Calculations on a neutral tellurium vacancy defect in ScAlTe<sub>3</sub> in Cmc2<sub>1</sub>, orthorhombic with HSE06+D3 yield a vacancy-induced change in total magnetic moment of 0.00 μ_B. With r2SCAN, we obtain for a neutral copper vacancy defect in TaPd<sub>2</sub>Cu in P4/mmm, tetragonal a vacancy-induced change in total magnetic moment of 0.00 μ_B. With r2SCAN, we obtain for a neutral selenium vacancy defect in LiSr<sub>3</sub>AlAs<sub>2</sub>Se<sub>2</sub> in P2/m, monoclinic a vacancy-induced change in total magnetic moment of 0.00 μ_B. Calculations on a neutral Te vacancy in K2HgTe in Fm-3m with r2SCAN+rVV10 yield a vacancy-induced change in total magnetic moment of 0.00 μ_B. Calculations on a neutral nitrogen vacancy defect in Li<sub>12</sub>Mg<sub>3</sub>Zr<sub>6</sub>N<sub>14</sub> in P-3, trigonal with r2SCAN yield a vacancy-induced change in total magnetic moment of 0.00 μ_B. Calculations on a neutral cadmium vacancy defect in Li<sub>3</sub>Cd<sub>6</sub>In<sub>3</sub>Te<sub>4</sub>Se<sub>8</sub> in P-4, tetragonal with r2SCAN+rVV10 yield a vacancy-induced change in total magnetic moment of 0.00 μ_B. Calculations on a neutral iron vacancy defect in omega-phase FeCu<sub>2</sub>Al<sub>7</sub> with r2SCAN yield a vacancy-induced change in total magnetic moment of 0.00 μ_B. With r2SCAN, we obtain for a neutral nitrogen vacancy defect in Hf<sub>3</sub>BN<sub>2</sub> in Immm, orthorhombic a vacancy-induced change in total magnetic moment of 0.00 μ_B. Calculations on a neutral oxygen vacancy defect in BaSr<sub>3</sub>Mn<sub>2</sub>Ti<sub>2</sub>O<sub>12</sub> in P-4m2, tetragonal with r2SCAN yield a vacancy-induced change in total magnetic moment of 1.19 μ_B. With r2SCAN, we obtain for a neutral sulfur vacancy defect in TlScHf<sub>2</sub>S<sub>6</sub> in P-31m, trigonal a vacancy-induced change in total magnetic moment of 0.00 μ_B. With r2SCAN, we obtain for a neutral O vacancy in La4CuAl3O12 in P21/c a vacancy-induced change in total magnetic moment of 0.00 μ_B. Calculations on a neutral oxygen vacancy defect in Ba<sub>9</sub>V<sub>4</sub>Sb<sub>2</sub>O<sub>24</sub> in P-3m1, trigonal with r2SCAN yield a vacancy-induced change in total magnetic moment of 0.00 μ_B. Calculations on a neutral magnesium vacancy defect in Mg<sub>2</sub>RhTe<sub>3</sub> in P6<sub>3</sub>/mmc, hexagonal with r2SCAN yield a vacancy-induced change in total magnetic moment of -2.91 μ_B. Calculations on a neutral indium vacancy defect in Cd<sub>9</sub>In<sub>14</sub>GeS<sub>32</sub> in R3m, rhombohedral with r2SCAN yield a vacancy-induced change in total magnetic moment of 0.00 μ_B. Calculations on a neutral Zn vacancy in Ti4PdZn in P4/mmm with r2SCAN+rVV10 yield a vacancy-induced change in total magnetic moment of 0.00 μ_B. With r2SCAN, we obtain for a neutral N vacancy in ThZnAsN in P4/nmm a vacancy-induced change in total magnetic moment of 0.00 μ_B. With r2SCAN+rVV10, we obtain for a neutral tellurium vacancy defect in AgGe<sub>3</sub>Te<sub>4</sub> in Pm, monoclinic a vacancy-induced change in total magnetic moment of 0.00 μ_B. With r2SCAN, we obtain for a neutral platinum vacancy defect in Pt<sub>5</sub>Zn<sub>3</sub> in Cmmm, orthorhombic a vacancy-induced change in total magnetic moment of 0.00 μ_B. Calculations on a neutral W vacancy in Ti2W8Se13S16 in P-1 with r2SCAN+rVV10 yield a vacancy-induced change in total magnetic moment of 0.00 μ_B. With r2SCAN, we obtain for a neutral iridium vacancy defect in TaIrSn in P4<sub>2</sub>/mmc, tetragonal a vacancy-induced change in total magnetic moment of 0.58 μ_B. With r2SCAN, we obtain for a neutral platinum vacancy defect in Pt<sub>3</sub>In<sub>5</sub> in P4/nmm, tetragonal a vacancy-induced change in total magnetic moment of 0.00 μ_B. Calculations on a neutral Ir vacancy in Ir2Ga in P4/mmm with r2SCAN yield a vacancy-induced change in total magnetic moment of 0.00 μ_B. Calculations on a neutral nitrogen vacancy defect in B<sub>9</sub>C<sub>3</sub>N<sub>8</sub> in R-3m, rhombohedral with r2SCAN yield a vacancy-induced change in total magnetic moment of 0.00 μ_B. Calculations on a neutral nitrogen vacancy defect in rock-salt ZrN with r2SCAN yield a vacancy-induced change in total magnetic moment of 0.00 μ_B.